Within r²SCAN, ZrVAs in I4/mmm is found to have a shear modulus of 73 GPa and a Young's modulus of 189 GPa. Within r2SCAN+U, sodium vanadium oxide (Na$_{3}$V$_{3}$O$_{8}$) in P-3 is found to have a largest atomic moment of 1.47 μB, a magnetisation of 0.00 T and a lead of parallel spins over the best other order of -3 meV per magnetic atom. zinc-blende GaN was studied in HSE06, where its net moment equals 0.00 μB per atom. Sc3Zr2Si3 in P63/mcm was studied in r²SCAN, where its volume equals 19.6 Å³ per atom. indium selenide (In$_{3}$Se$_{2}$) in R-3m was studied in r2SCAN+rVV10, where its bulk modulus equals 41 GPa. The (101) surface of Sc2SiTe in I41/amd was studied in r²SCAN, where its work function equals 4.12 eV. Sr$_{6}$ScAlB$_{6}$O$_{18}$(3-2-12) in R-3 was studied in r²SCAN, where its surface energy equals 1.07 J/m². Within r2SCAN+rVV10, the (0001) facet of samarium gallium telluride (Sm$_{2}$Ga$_{2}$Te) in R-3m is found to have a work function of 4.78 eV. Ta$_{3}$O$_{7}$F in Cmmm was studied in HSE06, where its computed band gap equals 3.77 eV. HgTeSe$_{2}$(0 0 1) in P4$_{2}$/ncm was studied in r2SCAN+rVV10 (remark: perhaps lowered by a distortion), where its surface energy equals 0.17 J/m². Al$_{2}$MgGeN$_{4}$ in I-42m (temperature: 300, mass of: Mg, mass: 65.4) was studied in Boltzmann equation in r2SCAN, with Mg's mass set to 65.4, where its mean lattice thermal conductivity at 300 K by the Boltzmann equation in r2SCAN, with one element's mass changed equals 81.70 W/(m K), its lattice thermal conductivity in its best direction at 300 K by the Boltzmann equation in r2SCAN, with one element's mass changed equals 85.52 W/(m K), its lattice thermal conductivity in its worst direction at 300 K by the Boltzmann equation in r2SCAN, with one element's mass changed equals 74.07 W/(m K), its ratio of the best direction's lattice thermal conductivity to the worst's at 300 K by the Boltzmann equation in r2SCAN, with one element's mass changed equals 1.15, its mean lattice thermal conductivity with one isotope of each element at 300 K by the Boltzmann equation in r2SCAN, with one element's mass changed equals 92.58 W/(m K) and its mean width of the phonons, as a share of their frequency, at 300 K by the Boltzmann equation in r2SCAN, with one element's mass changed equals 0.30 %. Hf5GaSn3 in P63/mcm was studied in r²SCAN, where its bulk modulus equals 124 GPa. BaLi$_{2}$SiTe$_{4}$ in I-42m was studied in HSE06, where its energy of formation equals -1.04 eV per atom. intermetallic ScCu$_{3}$Al$_{2}$ in P-3m1 was studied in r²SCAN, where its volume equals 14.4 Å³ per atom. tetragonal BaO$_{2}$ in I4/mmm was studied in r²SCAN, where its static permittivity equals 14.0. Measurements on it find a static permittivity of 10.7 (298 K, at 2 MHz). double perovskite OsNd$_{2}$LiO$_{6}$ was studied in r²SCAN, where its energy of formation equals -2.67 eV per atom.